Compound; Space group; System; Method; Remark; Result
MgO; Fm-3m; interstitial H, net spin 0 μB at charge +1 and 1 μB at charge 0; DD-r2SCAN; one charge is never the lowest (negative U); "(0/+) level relative to the valence band maximum 6.65 eV; (0/+) level's depth below the conduction band minimum 1.98 eV"
SiHCl3 on NbSi2(10-12) with Si termination and an F precoverage of 16.3 per nm²; -; 1.53 nm² surface supercell; r2SCAN+rVV10//rev-vdW-DF2; "the same calculation in rev-vdW-DF2 missed its lab check on clean surfaces; the surface itself rearranges; an adsorbed state may be short-lived; the layer has a lower arrangement that the search missed; may include a further rebuilding of the surface"; E_ads − E_ads(clean surface), positive if weaker 0.06 eV
aqueous reaction SiF3-N(SiH3)2 + OH⁻ (Si–N scission, SiN_x cluster model); -; microsolvated by 4 extra waters, 1 mol/L etchant, associative route; LC-ωPBE-D3(BJ)/SMD//B3LYP-D4; "this method missed its lab check; a structure keeps a stray imaginary mode"; free-energy difference at 25 °C (first intermediate, an adduct, minus separated reactants) -3.5 kJ mol⁻¹
the aqueous cleavage of the Sn-O bond of Sn(CH3)(OH)2-OSn(OH)2CH3 (a cluster model of a tin-oxo resist) by HF with H3O⁺; -; 3 further explicit waters, etchant at 1 mol/L, its parts already together, a path on which the metal first binds the new group; ωB97M-V/SMD//B3LYP-D4; "this method missed its lab check; the change with temperature is unreliable; the metal has fewer neighbors than in many solids, so may react far more easily than its film; the metal may hold too few waters; ωB97M-V's barriers on metals are below measured ones; forms with a further bridge, which can be much lower, were left out"; "ΔG‡(80 °C, largest rise from reactants or any earlier minimum) 33.8 kJ mol⁻¹; log10 of the reaction rate per bond in 1/s from the Eyring equation at 80 °C with the preassociated etchant complex at 1 M 7.9"
gaseous RhMe2; -; name: dimethylrhodium; binary-encounter-Bethe (BEB) theory on G0W0 levels//ωB97X-D3(BJ); not checked against measurements; "peak electron-impact TICS 14.7 Å²; energy of the electron-impact ionisation cross-section maximum 70 eV"
reaction TaCp(CO)3* → TaCp(CO)2* + CO* on N-terminated ε-TaN(10-11); -; -; harmonic transition-state theory on RPBE//rev-vdW-DF2; "the saddle has no imaginary mode on a rigid slab; an earlier saddle may be higher"; "log10 of the rate constant of the forward reaction in s⁻¹ at 200 °C 11.7; log10 of the rate constant of the forward reaction in s⁻¹ at 300 °C 11.9; log10 of the rate constant of the forward reaction in s⁻¹ at 400 °C 12.1"
adsorbate-free Ag(111) surface; -; ordered monolayer of the sulfonic acid C10H5F17O3S (R-SO3H → RSO3* + ½ H2, R = 1H,1H,2H,2H-perfluorodecyl), packing density 2.78 molecules/nm², 1 per supercell; r2SCAN+rVV10 on rev-vdW-DF2 geometries; "this kind of calculation missed its lab check; such changes were mostly too negative"; work function difference (coated minus uncoated) 0.95 eV
interstitial C at the asymmetric 52.2° grain boundary (3 -4 0)/(2 -11 10) (Σ75) in fcc Ir; -; site ranked 51 of 160 from the most stable by a learned potential, 0.9 solute atoms per nm²; PBEsol + SOC + Landauer transport; the same calculation in r2SCAN missed its lab check on pure metals' clean boundaries; "additional specific resistance due to the solute 0.008 fΩ m²; specific resistance (resistance × area) 0.620 fΩ m²; average electron reflection coefficient, incident from the (3 -4 0) grain 54.8 %; average electron reflection coefficient, incident from the (2 -11 10) grain 54.2 %; Landauer–Büttiker conductance per unit area 0.8798 ×10¹⁵ S/m²"
initially bare α-quartz SiO2(0001), closed by siloxane bridges, after replacing 3.5 O per nm² by 2 Cl each; -; reaction O(surface) + Cl2(g) → 2 Cl(surface) + 1/2 O2(g), 1.44 nm² cell; rev-vdW-DF2//r2SCAN+rVV10; "not checked against measurements; a rebuilt layer, which a real surface needn't reach"; mean ΔE_rxn from zero up to this coverage 0.19 eV
wurtzite BeO; #186; B-B pair (BBe–BBe), lowest-energy structure taken separately for each charge; r2SCAN; not checked against measurements; "relaxation volume in charge state 0 2.4 Å3; strain derivative of the formation energy in charge state 0 under tensile biaxial strain in the (001) plane -79 meV/%; rate of change of the formation energy with uniaxial-stress tensile strain along [100], q = 0, lowest value over orientations -175 meV/%; strain derivative of the defect formation energy for uniaxial stress along [100] (tensile strain positive), charge state 0, maximum over defect orientations 76 meV/%"
gaseous Li(allyl); -; name: (allyl)lithium; G0W0@ωB97X-D3(BJ)//ωB97X-D3(BJ); -; vertical ionization energy from occupied level 1 (counted from the HOMO, degenerate levels as one) 6.9 eV
the reaction Si3H8* → SiH3SiH2SiH2* + H* on Co/Si-terminated CoSi(100) precovered with 8.5 Cl per nm²; -; 1.17 nm² cell; RPBE//rev-vdW-DF2; "the surface itself rearranges; it may split as it lands; the layer rearranges into a higher form than its reference, and a lower one may exist; the reactant is unbound in this method, so this means little"; forward barrier Ea,fwd, referenced to the adsorbed reactant 1.85 eV